[Mg(C2H7O7P2)(H2O)4]+ in water, octahedral, singlet, ligand bound by 2 phosphoryl O, protonated at alcohol O and phosphoryl O ×3; ligand, in any protonation state: 1-hydroxyethane-1,1-diphosphonate by B3LYP-D4/C-PCM with no outer waters -> shortest bond length from Mg to the ligand's phosphoryl O 2.050 Å, longest bond length from Mg to the ligand's phosphoryl O 2.086 Å, shortest bond length from Mg to water 2.085 Å, longest bond length from Mg to water 2.114 Å